At the PET-OMat-S (machine-learned potential) level, a cobalt atom occupying a copper lattice site (Co_Cu) (site 2 of 3) in Ag3Cu3P2S8 (P1, no. 1) (1/6 substitution) shows a ΔE_sub of 0.74 eV.

According to SevenNet-0 (machine-learned potential), the (001) surface plane of LiVSi2O6 clinopyroxene (C2/c, no. 15) (9.9 Å thick) has a γ_surf of 1.09 J/m².

According to MACE-MPA-0 (machine-learned potential), the (110) surface plane of Zr5RuCo4 (P4/mmm, no. 123) (9.0 Å thick) has a γ_surf of 1.55 J/m².

At the r²SCAN level, K3H2F (Immm, no. 71) shows an E_f of -1.16 eV atom⁻¹.